Simulation summary

crystal, symmetry, case, method, remark, result
cubic Ti₂C, -, "v_C (q = 0) center, C-rich environment, 24 atoms per supercell", PET-MAD-S 1.6 (machine-learned potential), -, formation energy 3.29 eV
Sb₂GaAl₂As₅, Cm, -, PET-MAD-S 1.6 (machine-learned potential), -, formation energy -0.16 eV/atom
CoNiSi₄, C2/m, "Si_Co (q = 0) center, 36-site supercell", DFT-PBE, -, mean outward shift of the defect site's first shell of neighbours 0.130 Å; largest shift of a host atom 0.185 Å
AuMnSn, F-43m, "neutral Sn vacancy, 24-atom cell", DFT-r2SCAN, doubtful, spin polarisation near the Fermi level 6.58 %; net spin moment of the cell 35.05 μB
InSbTe₃, R3m, "nanosheet, 1-layer", optB88-vdW, doubtful, ionization potential 4.21 eV
Pt₂S₂SeTe, Pm, "As_Te center, x_As = 25%", DFT-r2SCAN, -, density of states within about 0.4 eV of the Fermi level 0.183 states/eV per atom
InFe₃O₆, R3, -, DFT-PBEsol, -, lattice constant a 5.053 Å; lattice constant c 13.08 Å
LaBiOSe₂, P4/nmm, -, PBE+D3(BJ), -, volume 25.0 Å³/atom